Calculations on Fe2Pt7 (Fmmm) with DFT (PBEsol) yield a lowest optical-branch frequency at the BZ center (negative for an imaginary mode) of 90.98 cm^-1.
With MACE-MPA-0 (machine-learned potential), we obtain for AgMgInTe3 (Cm) a lowest optical-branch frequency at the BZ center (negative for an imaginary mode) of 29.25 cm^-1.
With SevenNet-0 (machine-learned potential), we obtain for SrCd2As2 (P-3m1) (+0.8% uniaxial strain along [0001]) a lowest optical-branch frequency at the BZ center (negative for an imaginary mode) of 51.48 cm^-1.
With HSEsol, we obtain for Y3Zn2Ga (P-3m1) a lowest optical-branch frequency at the BZ center (negative for an imaginary mode) of 89.26 cm^-1.
Calculations on Y3PbB (Pm-3m) with PET-OMat-S (machine-learned potential) yield a lowest optical-branch frequency at the BZ center (negative for an imaginary mode) of 72.42 cm^-1.
With r2SCAN meta-GGA, we obtain for UBi2O6 (P-3m1) (+1.5% biaxial strain in the (0001) plane) a lowest optical-branch frequency at the BZ center (negative for an imaginary mode) of 61.39 cm^-1, a direction-averaged optical dielectric constant of 7.023, a n_∞ (orientational average) of 2.650 and a birefringence (n_e − n_o) of -0.061.
Calculations on PtPd3Ni4 (I4/mmm) with EAM (force field) yield a lowest optical-branch frequency at the BZ center (negative for an imaginary mode) of 95.01 cm^-1.
With DFT (PBEsol), we obtain for cubic K2TeCl6 (Fm-3m) (on the lattice of Rb2TeCl6) a lowest optical-branch frequency at the BZ center (negative for an imaginary mode) of -43.66 cm^-1, a direction-averaged optical dielectric constant of 3.340, a n_∞ (orientational average) of 1.827 and a birefringence (n_e − n_o) of 0.000.
Calculations on CoPtPd2 (Pmmm) with EAM (force field) yield a lowest optical-branch frequency at the BZ center (negative for an imaginary mode) of 93.43 cm^-1.
With r2SCAN meta-GGA, we obtain for BaCuPb2 (Cmcm) a lowest optical-branch frequency at the BZ center (negative for an imaginary mode) of 26.22 cm^-1.
With PET-OMat-S (machine-learned potential), we obtain for PuMg2 (Fd-3m) a lowest optical-branch frequency at the BZ center (negative for an imaginary mode) of 54.44 cm^-1.
Calculations on quadruple perovskite YCr4Cu3O12 with DFT (PBEsol) yield a lowest optical-branch frequency at the BZ center (negative for an imaginary mode) of 116.0 cm^-1.
With optB86b-vdW, we obtain for Hf3In (P63/mmc) a lowest optical-branch frequency at the BZ center (negative for an imaginary mode) of 74.06 cm^-1, an optical reflectivity at a wavelength of 589 nm of 51.58 %, a refractive index at 589 nm of 3.028, an imaginary refractive index (589 nm) of 2.965, a refractive index at 193 nm of 1.658 and an imaginary refractive index (193 nm) of 2.133.
Calculations on CaCdTi4O8 (Amm2) with MACE-MPA-0 (machine-learned potential) yield a lowest optical-branch frequency at the BZ center (negative for an imaginary mode) of 63.43 cm^-1.
With rVV10, we obtain for C7H8Se (P21) (at 0.5 GPa) a lowest optical-branch frequency at the BZ center (negative for an imaginary mode) of 35.26 cm^-1.
With r2SCAN meta-GGA, we obtain for ordered Cd0.8Mg0.2S0.8Te0.2 (Imm2) a lowest optical-branch frequency at the BZ center (negative for an imaginary mode) of 30.61 cm^-1.
With SevenNet-0 (machine-learned potential), we obtain for Zn2GePbP4 (I-4) a lowest optical-branch frequency at the BZ center (negative for an imaginary mode) of 59.62 cm^-1.
Calculations on Au2Cu3NiIn2 (Amm2) with DFT (PBEsol) yield a lowest optical-branch frequency at the BZ center (negative for an imaginary mode) of 45.01 cm^-1.
With PET-MAD-S 1.6 (machine-learned potential), we obtain for MgTi3C (Pm-3m) a lowest optical-branch frequency at the BZ center (negative for an imaginary mode) of 221.1 cm^-1.
Calculations on HfCo6Sn (P4/mmm) with PET-OMat-S (machine-learned potential) yield a lowest optical-branch frequency at the BZ center (negative for an imaginary mode) of 87.48 cm^-1.
With MACE-MPA-0 (machine-learned potential), we obtain for RuPd4PtSi3 (Amm2) a lowest optical-branch frequency at the BZ center (negative for an imaginary mode) of 52.30 cm^-1.
Calculations on Na2MoOCl5 (I4mm) with PET-OMat-S (machine-learned potential) yield a lowest optical-branch frequency at the BZ center (negative for an imaginary mode) of -54.11 cm^-1.
Calculations on Hf5Mn4Cu (P4/mmm) with DFT (PBEsol) yield a lowest optical-branch frequency at the BZ center (negative for an imaginary mode) of 33.88 cm^-1.
Calculations on AuAlSe2 (I-42d) with MACE-MPA-0 (machine-learned potential) yield a lowest optical-branch frequency at the BZ center (negative for an imaginary mode) of -27.73 cm^-1.